Calculated properties

## Si3N4 (amorphous, 4.3 NH2 + 4.3 NH per nm²), surface N atom (bonded to Si, and to Mo of the adsorbate; 0.6 Å below the adsorbate-free surface's top heavy atom) beside reacted MoF6 (split into F5Mo (on N) and F (on Si)), coverage 0.86 per nm²
r2SCAN ΔSCF on r2SCAN+rVV10 geometries results
remark: its lab check passed, but had no case like this; one small patch, and a learned potential made the glass; the surface is metastable, as it has a lower form; other products may be lower
initial-state part of the N 1s shift (relative to the substrate's own line): 0.79 eV